{"formula": "tetragonal SnRuSr2O6", "sg": "I4/m", "case": "+1% biaxial strain in the (100) plane", "xc": "PBE", "remark": "not the ground state", "volume [Å³/atom]": 13.3}
{"formula": "trigonal AlInCu2O4", "sg": "P-3m1", "xc": "SevenNet-0 (machine-learned potential)", "lowest Γ-point phonon frequency excluding acoustic modes (imaginary reported as negative) [cm⁻¹]": 41.44}